DFT results

r²SCAN predicts that AgBiHf2O6 (Pmc2_1) has a density of 9.76 g/cm3, a signed distance to the hull of all other phases (positive above) of 41 meV atom⁻¹ and an atomisation energy per atom of 6.08 eV/atom. r2SCAN+rVV10 gives Ta2WNiSe (P4/nmm) a theoretical band gap E_g of 0.00 eV. r²SCAN predicts that Pt2ZrF8 (I422) has a volume of 13.6 Å³/atom. r2SCAN+rVV10 predicts that LaAuO (P4/nmm) has a density of 9.59 g/cm3 and an atomisation energy per atom of 6.04 eV/atom. r2SCAN+rVV10 predicts that Ta2SeI6 (P-1) has a formation energy from the elements of -0.58 eV/atom. r²SCAN gives V3Tc4B3 (P6_3mc) a formation energy from the elements of -0.47 eV/atom. r²SCAN predicts that NaRh2Zn3 (P6/mmm) (remark: the magnetic order is undecided) has a magnetic moment per atom of 0.00 μ_B/atom. r2SCAN+rVV10 gives FeOF (Pmn2_1) a theoretical min. direct gap of 1.90 eV. r2SCAN+U gives CdMnO2 (P4/mmm) a magnetic moment per atom of 0.00 μ_B/atom. r²SCAN gives Ti5Al2B4 (Immm) an elastic shear modulus of 142 GPa and a Young's modulus E of 333 GPa. r2SCAN+rVV10 predicts that Rb2KYBr6 (P2_1/c) has a magnetic moment per atom of 0.00 μ_B/atom. r²SCAN predicts that Li8Pb3 (R-3m) has an elastic shear modulus of 21.8 GPa and a Young's modulus E of 52 GPa.